DFT results

[r²SCAN+rVV10] MgSb2O6 (P-31m), (0001) surface: surface energy = 0.9 J/m²
[r²SCAN] monoclinic Tb3Cu2Ge4(310) slab (C2/m): surface energy = 1.1 J/m²
[PBEsol] Bi6SbO12 (R-3), (11-20) surface: surface energy = 0.3 J/m²
[r²SCAN] rhombohedral lanthanum nickel manganese oxide(10-14) slab (R-3): surface energy = 1.3 J/m²
[r²SCAN] TiFe2Al5 (I4/mmm), (116) surface: surface energy = 1.7 J/m²
[r²SCAN] monoclinic KNd2NbO6(001) slab (C2/m): surface energy = 0.6 J/m²
[r²SCAN] tetragonal Be7Cd8SnGe16P32(103) slab (I-4): surface energy = 0.7 J/m²
[r²SCAN] cubic Ca3Ni4Ga4(332) slab (I-43m), spin polarization neglected: surface energy = 1.3 J/m²
[r²SCAN+rVV10] orthorhombic Ca4Ag3Zn(110) slab (Pmm2): surface energy = 0.8 J/m²
[r²SCAN] rhombohedral UHf4N5(10-11) slab (R-3m): surface energy = 2.4 J/m²
[r²SCAN] monoclinic Ag16Cd8GeSi7S32(110) slab (Cm): surface energy = 0.3 J/m²
[r²SCAN+rVV10] tetragonal Ga(NO2)(NO3)4(231) slab (I-4) (remark: perhaps lowered by a distortion): surface energy = 0.3 J/m²
[PBEsol] InGe2Sb (I-42d), (001) surface: surface energy = 0.5 J/m²
[r²SCAN] monoclinic Hf2Ni6Pt(021) slab (C2/m), spin polarization neglected: surface energy = 2.4 J/m²
[r²SCAN] orthorhombic Y3Cu4Si4(121) slab (Immm): surface energy = 1.4 J/m²
[r²SCAN+rVV10] rhombohedral Zn3Al2S6(11-23) slab (R3): surface energy = 0.8 J/m²
[r²SCAN] BiMn2O5 (Pbam), (100) surface, another cut: surface energy = 0.8 J/m²
[r²SCAN] monoclinic Zr2NiGa3(001) slab (Cm), spin polarization neglected: surface energy = 1.7 J/m²
[r²SCAN] monoclinic AgHg12Cd11O24(11-1) slab (C2/m) (remark: may be polar): surface energy = 0.6 J/m²
[r²SCAN] ZrTiZn2 (P4/mmm), (212) surface (remark: perhaps lowered by a distortion): surface energy = 2.0 J/m²
[r²SCAN] hexagonal MnNiGa(11-24) slab: surface energy = 1.6 J/m²
[r²SCAN] beta1-trinickel silicide(221) slab, spin polarization neglected: surface energy = 2.4 J/m²
[r²SCAN] orthorhombic NaErTi2O6(210) slab (Pmn2_1): surface energy = 1.2 J/m²
[r²SCAN+rVV10] orthorhombic Mg4ZnSe5(510) slab (Cmc2_1): surface energy = 0.6 J/m²
[r²SCAN+rVV10] Ba4Zr3TiO12 (Im-3m), (112) surface: surface energy = 1.6 J/m²
[r²SCAN+rVV10] KAu2Zn2 (I4/mmm), (116) surface: surface energy = 0.7 J/m²
[r²SCAN] HoGa3 (P63/mmc), (10-11) surface: surface energy = 1.1 J/m²
[r²SCAN] Nb15CdB16 (Cmm2), (001) surface: surface energy = 2.7 J/m²
[r²SCAN+rVV10] trigonal MgHgSeS(10-10) slab (P3m1): surface energy = 0.4 J/m²
[r²SCAN] rock-salt zinc monosulfide(311) slab (Fm-3m) (remark: perhaps lowered by a distortion): surface energy = 0.7 J/m²
[r²SCAN+U+rVV10] triclinic LaBi3Ni4O12(010) slab (P1) (remark: may be polar): surface energy = 1.1 J/m²
[r²SCAN] ZnTiNb2O8 (P2), (010) surface: surface energy = 1.1 J/m²